First-principles data

Formula  Symmetry  Case  Method  Remark  Result
EuZn3  Fm-3m, #225  -  PW91  doubtful  mean density of states in a window of roughly ±0.2 eV centred on E_F 0.734 states/eV per atom; spin polarisation of the electronic states near the Fermi level 59.25 %
TaZrN  -  slab cut parallel to the (100) plane, about 8 Å thick, with niobium in place of the outermost zirconium  AM05  -  mean density of states in a window of roughly ±0.2 eV centred on E_F 0.789 states/eV per atom
NbWS4  Pmma, #51  2D sheet, 2-layer  DFT-PBEsol  -  mean density of states in a window of roughly ±0.2 eV centred on E_F 0.459 states/eV per atom
RhAsI  P3m1  sheet, 3 layers  DFT (LDA)  -  mean density of states in a window of roughly ±0.2 eV centred on E_F 0.575 states/eV per atom
Hf2Zr2AuCu  C2/m, #12  (100) face, thickness t = 5.6 Å  DFT-PBE  -  mean density of states in a window of roughly ±0.2 eV centred on E_F 1.929 states/eV per atom
AlVSe2Te2  Pm  sheet, 1 layer  PBE+D3(BJ)  -  mean density of states in a window of roughly ±0.2 eV centred on E_F 0.472 states/eV per atom; maximum local spin moment 0.963 μ_B
NiAs-type NiBi  P63/mmc  (10-10) surface, 14.2 Å film  DFT-PBE  doubtful: the k-mesh, or the interpolation on it, may be too coarse  mean density of states in a window of roughly ±0.2 eV centred on E_F 0.723 states/eV per atom
Ca3Sr  Pm-3m  (111) surface, 9.7 Å film  DFT-PBEsol  doubtful  mean density of states in a window of roughly ±0.2 eV centred on E_F 1.664 states/eV per atom
D019 MgCd3  P63/mmc  -  DFT-PBEsol  -  mean density of states in a window of roughly ±0.2 eV centred on E_F 0.275 states/eV per atom
Si2CGe  P3m1  (11-20) surface, 3.4 Å film  DFT-PBEsol  -  mean density of states in a window of roughly ±0.2 eV centred on E_F 0.112 states/eV per atom
W3Mo2  C2/m  (100) surface, 3.5 Å film  DFT-PBE  -  mean density of states in a window of roughly ±0.2 eV centred on E_F 0.859 states/eV per atom
Ti2SiGe3  C2, #5  -  DFT-PBEsol  -  mean density of states in a window of roughly ±0.2 eV centred on E_F 0.361 states/eV per atom
HfTaNbC3  Imm2, #44  (010) face, thickness t = 9.0 Å  DFT-PBEsol  -  mean density of states in a window of roughly ±0.2 eV centred on E_F 0.236 states/eV per atom
ZrTiSi2  Pmc21, #26  -  DFT (LDA)  -  mean density of states in a window of roughly ±0.2 eV centred on E_F 0.296 states/eV per atom
CoPt  R-3m  (11-20) surface, 6.6 Å film  DFT-r2SCAN  -  mean density of states in a window of roughly ±0.2 eV centred on E_F 0.914 states/eV per atom; spin polarisation of the electronic states near the Fermi level -56.24 %; maximum local spin moment 2.156 μ_B
epsilon-Fe  -  (0001) face, thickness t = 9.6 Å  DFT (LDA)  doubtful  mean density of states in a window of roughly ±0.2 eV centred on E_F 1.655 states/eV per atom